Simulation summary

Formula  Symmetry  Functional  Remark  Second-harmonic coefficient (d23) [pm/V]  Second-harmonic coefficient (d16) [pm/V]  Second-harmonic coefficient (d14) [pm/V]  Second-harmonic coefficient (d22) [pm/V]
Zn2Cd2TeSe3  C2  r2SCAN  signs depend on the cell's orientation  -29.8  24.6  -20.9  -1.71